DFT results

Compound, Space group, Case, Theory, Remark, Result
PuAu5, P6/mmm, -, PBEsol+SOC, -, mean density of states in a window of roughly ±0.2 eV centred on E_F 1.550 states/eV per atom; maximum spin magnetic moment on a single atom 4.972 μB; highest atom-resolved orbital moment m_L in absolute value 3.004 μB
Sr2ReRhO6, R-3, -, r2SCAN+SOC, -, mean density of states in a window of roughly ±0.2 eV centred on E_F 0.216 states/eV per atom; maximum spin magnetic moment on a single atom 1.244 μB; highest atom-resolved orbital moment m_L in absolute value 0.129 μB
TiTa2SiC4, R3m, -, r2SCAN, -, mean density of states in a window of roughly ±0.2 eV centred on E_F 0.212 states/eV per atom
Ir2Ni, Cmcm, -, PBEsol, -, mean density of states in a window of roughly ±0.2 eV centred on E_F 1.185 states/eV per atom; Hill shear modulus 167.4 GPa; Young's modulus (Voigt–Reuss–Hill average) 430.4 GPa; ν (Hill average) 0.285; v_L (polycrystal) 5.423 km s⁻¹; transverse elastic wave velocity in the polycrystal 2.973 km s⁻¹
GaB4AsSb4, Cm, "-3.6% biaxial strain in the (001) plane, other dimensions held", mBEEF, -, mean density of states in a window of roughly ±0.2 eV centred on E_F 0.051 states/eV per atom
TiSc4AsTe2, P2/m, -, PBEsol, not the ground state, mean density of states in a window of roughly ±0.2 eV centred on E_F 0.645 states/eV per atom; spin polarization P close to the Fermi level -5.49 %; Hill shear modulus 24.60 GPa; Young's modulus (Voigt–Reuss–Hill average) 65.30 GPa; maximum spin magnetic moment on a single atom 1.635 μB; ν (Hill average) 0.327
NiCo3Ru3, I4mm, "-4.5% biaxial strain in the (001) plane, other dimensions held", PBEsol, -, mean density of states in a window of roughly ±0.2 eV centred on E_F 1.336 states/eV per atom; ΔE vs. the undeformed cell 103.3 meV per atom; average in-plane stress (tensile positive) -35.31 GPa
AlTaGe, I4mm, -, PBEsol, -, mean density of states in a window of roughly ±0.2 eV centred on E_F 0.814 states/eV per atom; average v_F 3.634 10⁵ m/s
Al5Ni4Pt, P4/m, -, BLYP, -, mean density of states in a window of roughly ±0.2 eV centred on E_F 0.374 states/eV per atom
Sn6NO, R-3, -, r2SCAN+rVV10, -, mean density of states in a window of roughly ±0.2 eV centred on E_F 0.517 states/eV per atom
Nb3Sb2, R-3m, -, PBEsol, -, mean density of states in a window of roughly ±0.2 eV centred on E_F 0.694 states/eV per atom
Pd2Si, P-62m, -, PBEsol, -, mean density of states in a window of roughly ±0.2 eV centred on E_F 0.201 states/eV per atom
Cu5Ru, P4/mmm, -, r2SCAN, -, mean density of states in a window of roughly ±0.2 eV centred on E_F 0.590 states/eV per atom
SnC, P-4m2, -, MS2, -, mean density of states in a window of roughly ±0.2 eV centred on E_F 0.344 states/eV per atom
Sc4PtCu2Ga, R-3m, -, PBEsol, -, mean density of states in a window of roughly ±0.2 eV centred on E_F 0.739 states/eV per atom; Hill shear modulus 44.75 GPa; Young's modulus (Voigt–Reuss–Hill average) 117.9 GPa; C11 176.2 GPa; C12 80.96 GPa; C13 64.70 GPa
ZrSeTe, Immm, at 4.5 GPa, rVV10, -, mean density of states in a window of roughly ±0.2 eV centred on E_F 0.834 states/eV per atom
Cu2MgCaSb2, P-3m1, -, r2SCAN+D3(BJ), -, mean density of states in a window of roughly ±0.2 eV centred on E_F 0.057 states/eV per atom
TiV2S6, P-31m, -, r2SCAN+rVV10, -, mean density of states in a window of roughly ±0.2 eV centred on E_F 0.352 states/eV per atom; spin polarization P close to the Fermi level 87.14 %; maximum spin magnetic moment on a single atom 1.136 μB
Co4Pd3Pt, I4/mmm, -, rMS-RPBEl, -, mean density of states in a window of roughly ±0.2 eV centred on E_F 0.820 states/eV per atom; spin polarization P close to the Fermi level -59.43 %; maximum spin magnetic moment on a single atom 2.055 μB
GaMnNi2, I4/mmm, at 10 GPa, PBEsol, "doubtful: the average over energy may be far from the value at the Fermi level itself, and can even change the other way", mean density of states in a window of roughly ±0.2 eV centred on E_F 0.470 states/eV per atom; spin polarization P close to the Fermi level 0.07 %
TiPt2Al, P4/mmm, -3% biaxial strain in the (001) plane, HSE06, -, mean density of states in a window of roughly ±0.2 eV centred on E_F 0.300 states/eV per atom; average v_F 6.967 10⁵ m/s; average in-plane stress (tensile positive) -10.78 GPa
CdAg4La5, P4/mmm, -1% biaxial strain in the (001) plane, PBEsol, -, mean density of states in a window of roughly ±0.2 eV centred on E_F 1.107 states/eV per atom; average in-plane stress (tensile positive) -0.295 GPa
InRh6Ir, P4/mmm, "+3% uniaxial strain along [001], other dimensions held", HSE06, -, mean density of states in a window of roughly ±0.2 eV centred on E_F 0.606 states/eV per atom
CdCu2Sr2Ge3, Amm2, -, PBEsol, -, mean density of states in a window of roughly ±0.2 eV centred on E_F 0.496 states/eV per atom
2H-NbSe2, P63/mmc, +2% uniaxial strain along [11-20], TPSS, -, mean density of states in a window of roughly ±0.2 eV centred on E_F 0.956 states/eV per atom
Ti3Nb2ZrGe2Si, Amm2, -1.2% biaxial strain in the (010) plane, PBEsol, -, mean density of states in a window of roughly ±0.2 eV centred on E_F 0.367 states/eV per atom; ΔE vs. the undeformed cell 4.652 meV per atom; average in-plane stress (tensile positive) -3.786 GPa
MoSiO2, P3m1, -, r2SCAN+rVV10, -, mean density of states in a window of roughly ±0.2 eV centred on E_F 0.341 states/eV per atom; average v_F 5.507 10⁵ m/s
Sn2AgNi4Sb, I4/mmm, -, r2SCAN+rVV10, -, mean density of states in a window of roughly ±0.2 eV centred on E_F 0.630 states/eV per atom
V3B4, Immm, -, optB88-vdW, -, mean density of states in a window of roughly ±0.2 eV centred on E_F 0.422 states/eV per atom
RhNb3, Pm-3n, -, LDA, -, mean density of states in a window of roughly ±0.2 eV centred on E_F 0.809 states/eV per atom
Zn2NiIr2FeTa2, P-4m2, -, PBEsol, -, mean density of states in a window of roughly ±0.2 eV centred on E_F 0.462 states/eV per atom
MgAuP, P63/mmc, -, LDA, -, mean density of states in a window of roughly ±0.2 eV centred on E_F 0.216 states/eV per atom